| formula | symmetry | functional | cell volume per atom [Å^3/atom] |
|---|---|---|---|
| Mg<sub>3</sub>NCl<sub>2</sub>I | Pm | r²SCAN | 23.6 |
| SnHgAg<sub>2</sub>Te<sub>4</sub> | I-42m | r²SCAN | 34.0 |